First-principles data

crystal  space group  method  net magnetization [μB per atom]
HfTi2N4  P2/c  DFT (r2SCAN)  0.00
VSiO3  R-3, no. 148  r2SCAN+U  0.00
AgMoAsS  P6_3mc, no. 186  DFT (r2SCAN)  0.00
GaAu3ZnSe4  P4/nmm, no. 129  r2SCAN+rVV10  0.00
CrMo2O6  Pnnm  r2SCAN+U  0.67
Ni2Mn2SbAs  I-42d, no. 122  DFT (r2SCAN)  1.34
MnAl2VSe5  Pm  DFT (r2SCAN)  0.00
Nb2Sr3As4  C2/c, no. 15  DFT (r2SCAN)  0.20
Nb2SiO5  Fdd2, no. 43  DFT (r2SCAN)  0.00
Sn2Co2Ge  P-3m1, no. 164  DFT (r2SCAN)  0.00
GaPtFe  P6_3/mmc, no. 194  DFT (r2SCAN)  1.04
TiYN2  P1, no. 1  DFT (r2SCAN)  0.00
antifluorite K2O  Fm-3m  DFT (r2SCAN)  0.00
MnGa3O6  P-1  r2SCAN+U  0.00
Al2Re4Ce  Cmmm, no. 65  DFT (r2SCAN)  0.00
TaGe9  I-4, no. 82  DFT (r2SCAN)  0.10